DFT results

## LiCuAl2 in F-43m, No. 216, (110) slab
GGA-PBEsol results
work function: 4.09 eV

## Cs2NaYH3F3 in R-3m, No. 166
HSE results
calculated band gap: 4.18 eV